| Formula | Space group | Functional | Result |
|---|---|---|---|
| Mg3Pd2Pt2 | C2/m, monoclinic | r²SCAN | interband ε2 (0.5 eV) 72; interband ε2 (0.75 eV) 47; interband ε2 (1 eV) 25; interband ε2 (1.25 eV) 19; interband ε2 (1.5 eV) 16; interband ε2 (2 eV) 12 |
| AgZn2 | Cmcm | r²SCAN | interband ε2 (0.5 eV) 44; interband ε2 (0.75 eV) 26; interband ε2 (1 eV) 21; interband ε2 (1.25 eV) 20; interband ε2 (1.5 eV) 18; interband ε2 (2 eV) 13 |
| BaPtBiSb | Cmcm | r2SCAN+rVV10 | interband ε2 (3 eV) 9.6; interband ε2 (5 eV) 8.4 |
| Mg2Ni12P7 | P-3 | r²SCAN | interband ε2 (3 eV) 11; interband ε2 (5 eV) 6.9 |
| Y2Pd3ZnSn4 | P-4m2, tetragonal | r²SCAN | interband ε2 (0.5 eV) 51; interband ε2 (0.75 eV) 39; interband ε2 (1 eV) 23; interband ε2 (1.25 eV) 19; interband ε2 (1.5 eV) 15; interband ε2 (2 eV) 18 |
| CaLa3Al8 | P3m1, trigonal | r²SCAN | interband ε2 (3 eV) 14; interband ε2 (5 eV) 7.0 |
| TiNb6Mo2 | C2/m | r²SCAN | interband ε2 (0.5 eV) 123; interband ε2 (0.75 eV) 64; interband ε2 (1 eV) 44; interband ε2 (1.25 eV) 32; interband ε2 (1.5 eV) 26; interband ε2 (2 eV) 24 |
| Y4SiPS2 | P2/m, monoclinic | r²SCAN | interband ε2 (3 eV) 7.5; interband ε2 (5 eV) 6.7 |